DFT results

A sheet of MoSeTe [P-3m1] (3 layers) was studied in PBE+D3(BJ), where its cleavage energy equals 0.6 J/m2.